* clean Ru(0001) surface, N atom (bonded to H, C and Si; one of 2 alike) of intact adsorbed SiH2(NHtBu)2, coverage 0.63 per nm²: r2SCAN on r2SCAN+rVV10 geometries (remark: at best metastable, as a reacted form is lower) Bader effective charge of nitrogen in the ground state -1.60 e, final-state partial charge on N from Bader analysis, including the charge of the core hole -1.40 e, ΔN_Bader of the adsorbate (core-hole state minus ground state, overestimates charge transfer) 0.34, full span of initial-state N 1s XPS shifts within the set of like atoms (highest − lowest) 0.15 eV
* (010) β-Ga2O3 hydroxylated to 5.8 bridging and 5.8 terminal OH/nm², N atom (in C8H26HfN4; bonded to H, 2 C and Hf; donating an H bond to O; one of 2 alike) of reacted Hf(NMe2)4 (turned into C8H26HfN4 (with H2 from the slab, on O)), coverage 0.73 per nm²: r2SCAN on r2SCAN+rVV10 geometries (remark: other products may be lower) Bader effective charge of nitrogen in the ground state -1.28 e, final-state partial charge on N from Bader analysis, including the charge of the core hole -1.24 e, ΔN_Bader of the adsorbate (core-hole state minus ground state, overestimates charge transfer) 0.12
* beta-Si3N4 (0001) (clean surface), N atom (bonded to 2 C and Si) of intact adsorbed SiH(NMe2)3, coverage 0.67 per nm²: r2SCAN on r2SCAN+rVV10 geometries (remark: the surface is metastable, as it has a lower form; at best metastable, as a reacted form is lower) Bader effective charge of nitrogen in the ground state -1.54 e, final-state partial charge on N from Bader analysis, including the charge of the core hole -1.33 e, ΔN_Bader of the adsorbate (core-hole state minus ground state, overestimates charge transfer) 0.15
* TiSi2(001) (Strukturbericht C54, clean surface), N atom (bonded to 2 C and Zr, and to Ti of the surface; one of 3 alike) of intact adsorbed ZrCp(NMe2)3, coverage 0.64 per nm²: r2SCAN on r2SCAN+rVV10 geometries (remark: the thin slab distorts; the surface is metastable, as it has a lower form; at best metastable, as a reacted form is lower) Bader effective charge of nitrogen in the ground state -1.28 e, final-state partial charge on N from Bader analysis, including the charge of the core hole -1.21 e, ΔN_Bader of the adsorbate (core-hole state minus ground state, overestimates charge transfer) 0.58
* bare cubic TaN(100), distorted, N atom (bonded to C and W) of intact adsorbed W(NtBu)2(NMe2)2, coverage 0.65 per nm²: r2SCAN on r2SCAN+rVV10 geometries (remark: the thin slab distorts; the surface is metastable, as it has a lower form; at best metastable, as a reacted form is lower; a bond of the surface opens) Bader effective charge of nitrogen in the ground state -1.22 e, final-state partial charge on N from Bader analysis, including the charge of the core hole -1.17 e, ΔN_Bader of the adsorbate (core-hole state minus ground state, overestimates charge transfer) 0.86
* gallium nitride GaN, complex of a Sc atom occupying a Ga lattice site and a Ca atom occupying a Ga lattice site, charge -1: r2SCAN Q_N (Bader, single atom at r = 1.3 Å from the defect centre) -1.70 e, Q_N (Bader, single atom at r = 2.1 Å from the defect centre) -1.69 e, average partial charge from Bader analysis of 2 nitrogen atoms 2.8 Å away from the defect center -1.67 e, Q_Ga (Bader, single atom at r = 2.8 Å from the defect centre) 1.60 e, average partial charge from Bader analysis of 2 nitrogen atoms 3.2 Å away from the defect center -1.67 e, Q_N (Bader, single atom at r = 3.7 Å from the defect centre) -1.67 e
* hexagonal La2O3 in P-3m1, complex of a Si atom occupying a La lattice site and a N atom occupying an O lattice site, charge -2, on the O site with 6 La at 2.73 Å, atom: N with 1 Si at 1.81 Å and 5 La at 2.55 to 2.90 Å, part of the defect: r2SCAN ground-state partial charge on nitrogen from Bader analysis -2.01 e
* TiN(001)/a-Al2O3/TiN(001) (+5.2 O/nm²), N atom (bonded to 6 Ti at 2.10 to 2.15 Å; 3.0 Å from the defect's centre; 2.2 Å into the electrode from the electrode's other outer plane) at an N vacancy (4.3 Å into the electrode from the electrode's outer plane) in a stack: r2SCAN (remark: one small model of the interface; the stack has a lower, rebuilt form) Bader atomic charge QB(N) in the electronic ground state -1.85 e
* TiN(111) slab capped by a complete O plane in place of the next N plane, with one O–H bond per three capping O atoms, N atom (in C8H27HfN4; bonded to 2 C and Hf) of reacted Hf(NMe2)4 (turned into C8H27HfN4 (with H3 from the slab, on O)), coverage 0.62 per nm²: r2SCAN on r2SCAN+rVV10 geometries (remark: an idealized termination; other products may be lower; the hole is probably overscreened in this small cell; a charge-transfer final state, so the main line may lie higher) final-state partial charge on N from Bader analysis, including the charge of the core hole -1.19 e, ΔN_Bader of the adsorbate (core-hole state minus ground state, overestimates charge transfer) 0.70
* clean Al(111) surface, N atom (bonded to 2 H and N) of intact adsorbed N2H4, coverage 0.91 per nm²: r2SCAN on r2SCAN+rVV10 geometries Bader effective charge of nitrogen in the ground state -0.76 e, final-state partial charge on N from Bader analysis, including the charge of the core hole -0.96 e, ΔN_Bader of the adsorbate (core-hole state minus ground state, overestimates charge transfer) 0.57
* W(110)-(2×1) with 0.5 ML of O in threefold hollow sites, N atom (in C6H18HfN3; bonded to 2 C and Hf; one of 2 alike) of the adsorbed product of the step Hf(NMe2)4 → Hf(NMe2)3* + NMe2*, coverage 0.88 per nm²: r2SCAN on r2SCAN+rVV10 geometries (remark: the product may have lower forms; the hole is probably overscreened in this small cell) final-state partial charge on N from Bader analysis, including the charge of the core hole -1.19 e, ΔN_Bader of the adsorbate (core-hole state minus ground state, overestimates charge transfer) 0.50
* h-BN in P63/mmc, C on B's site next to Mg on B's site, at the measured lattice, charge 0: r2SCAN Q_N (Bader, single atom at r = 1.0 Å from the defect centre) -1.78 e, Q_N (Bader, single atom at r = 1.9 Å from the defect centre) -2.19 e, Q_B (Bader, single atom at r = 2.2 Å from the defect centre) 2.21 e, Q_N (Bader, single atom at r = 2.2 Å from the defect centre) -1.80 e, Q_B (Bader, single atom at r = 2.3 Å from the defect centre) 2.20 e, Q_N (Bader, single atom at r = 2.4 Å from the defect centre) -2.20 e
* Cl/Si0.5Ge0.5(100)-(2×1) with two Cl per dimer, one on each atom, N atom (bonded to 2 H and C, and to Si of the surface; donating 2 H bonds to Cl) of intact adsorbed aniline, coverage 0.82 per nm²: r2SCAN on r2SCAN+rVV10 geometries (remark: one random arrangement of the alloy) Bader effective charge of nitrogen in the ground state -1.44 e, final-state partial charge on N from Bader analysis, including the charge of the core hole -1.39 e, ΔN_Bader of the adsorbate (core-hole state minus ground state, overestimates charge transfer) 0.24
* clean AlN(10-10), surface N atom (bonded to 3 Al, and to C of the adsorbate; 0.1 Å above the adsorbate-free surface's top heavy atom; one of 2 alike) beside reacted dicobalt hexacarbonyl tert-butylacetylene (rearranged), coverage 0.59 per nm²: r2SCAN on r2SCAN+rVV10 geometries (remark: other products may be lower) Bader effective charge of nitrogen in the ground state -1.93 e, final-state partial charge on N from Bader analysis, including the charge of the core hole -1.55 e, full span of initial-state N 1s XPS shifts within the set of like atoms (highest − lowest) 0.17 eV
* clean Pt(111) surface, N atom (in C6H14NSi; bonded to 2 C and Si) of reacted SiH3(NiPr2) (split into C6H14NSi (on Pt) and 3 × H (on Pt)), coverage 0.94 per nm²: r2SCAN on r2SCAN+rVV10 geometries (remark: other products may be lower) Bader effective charge of nitrogen in the ground state -1.56 e, final-state partial charge on N from Bader analysis, including the charge of the core hole -1.35 e, ΔN_Bader of the adsorbate (core-hole state minus ground state, overestimates charge transfer) 0.68
* hydroxylated anatase TiO2(001), with 4.7 terminal OH per nm², N atom (in H3N2; bonded to 2 H and N, and to Ti of the surface; accepting an H bond from O) of the adsorbed product of the step OH* + N2H4 → NHNH2* + H2O, coverage 0.78 per nm²: r2SCAN on r2SCAN+rVV10 geometries (remark: the real surface's full reconstruction is left out; the product may have lower forms) Bader effective charge of nitrogen in the ground state -0.86 e, final-state partial charge on N from Bader analysis, including the charge of the core hole -0.95 e, ΔN_Bader of the adsorbate (core-hole state minus ground state, overestimates charge transfer) 0.35
* bare (-111) surface of monoclinic HfO2, N atom (bonded to 3 F, and to Hf of the surface) of intact adsorbed NF3, coverage 0.76 per nm²: r2SCAN on r2SCAN+rVV10 geometries (remark: at best metastable, as a reacted form is lower; less sure, as electrons probably drifted into a level that the hole pulls down) final-state partial charge on N from Bader analysis, including the charge of the core hole 0.48 e, ΔN_Bader of the adsorbate (core-hole state minus ground state, overestimates charge transfer) 0.46
* clean Cu(111) surface, N atom (bonded to 2 C and Ge; N-C 1.44 to 1.45 Å, N-Ge 1.82 Å; one of 2 alike) of intact adsorbed Ge(NMe2)4, coverage 1.14 per nm²: r2SCAN on r2SCAN+rVV10 geometries Bader effective charge of nitrogen in the ground state -1.35 e
* clean Pd(111) surface, N atom (in C6H18N3Si; bonded to 2 C and Si, and to Pd of the surface; one of 2 alike) of reacted SiH(NMe2)3 (split into C6H18N3Si (on Pd) and H (on Pd)), coverage 0.95 per nm²: r2SCAN on r2SCAN+rVV10 geometries (remark: other products may be lower) Bader effective charge of nitrogen in the ground state -1.41 e, final-state partial charge on N from Bader analysis, including the charge of the core hole -1.29 e, ΔN_Bader of the adsorbate (core-hole state minus ground state, overestimates charge transfer) 0.70
* hydroxylated bixbyite In2O3(111), with 3.4 bridging OH per nm², N atom (in C6H18N3Sn; bonded to 2 C and Sn) of the adsorbed product of the step O-H* + Sn(NMe2)4 → O-Sn(NMe2)3* + HNMe2, coverage 0.56 per nm²: r2SCAN on r2SCAN+rVV10 geometries (remark: the product may have lower forms) Bader effective charge of nitrogen in the ground state -1.27 e, final-state partial charge on N from Bader analysis, including the charge of the core hole -1.19 e, ΔN_Bader of the adsorbate (core-hole state minus ground state, overestimates charge transfer) 0.21
* clean wz-ZnO(10-10) surface, N atom (in H3N2; bonded to H and N, and to Zn of the surface) of the adsorbed product of the step N2H4 → NHNH2* + H* (N2H4 dissociates at a bond to H), coverage 0.75 per nm²: r2SCAN on r2SCAN+rVV10 geometries (remark: the product may have lower forms) Bader effective charge of nitrogen in the ground state -0.87 e, final-state partial charge on N from Bader analysis, including the charge of the core hole -0.81 e, ΔN_Bader of the adsorbate (core-hole state minus ground state, overestimates charge transfer) 0.33
* TaN(001)/a-SiO2/TaN(001) (+4.0 O/nm²), N atom (bonded to 6 Ta at 2.19 to 2.32 Å; 3.2 Å from the defect's centre; 2.2 Å into the electrode from the electrode's outer plane) at an N vacancy (4.4 Å into the electrode from the electrode's outer plane) in a stack: r2SCAN (remark: one small model of the interface) Bader atomic charge QB(N) in the electronic ground state -1.82 e
* bare GaAs(110), N atom (bonded to 2 C and Hf, and to Ga of the surface) of intact adsorbed HfCp(NMe2)3, coverage 0.74 per nm²: r2SCAN on r2SCAN+rVV10 geometries Bader effective charge of nitrogen in the ground state -1.28 e, final-state partial charge on N from Bader analysis, including the charge of the core hole -1.21 e, ΔN_Bader of the adsorbate (core-hole state minus ground state, overestimates charge transfer) 0.27
* an extra N atom in amorphous Ru80P20, in one cell, at the highest saddle of the easiest endless path, with nearby atoms Ru 1.92, Ru 1.92, Ru 1.99, Ru 2.31, Ru 2.45 Å away: r2SCAN (remark: a learned potential made the glass) partial charge on nitrogen from Bader analysis -0.93 e, estimated partial volume per N atom 7.1 Å3, max. displacement u_max of the host atoms (reached by P) 0.29 Å